DFT results

With r²SCAN, we obtain for EuCuScSe2S (Cmcm) a calculated band-gap energy of 0.07 eV.
With r²SCAN, we obtain for V2MgAg2BaO8 (No. 147) a cell volume per atom of 13.5 A^3/atom.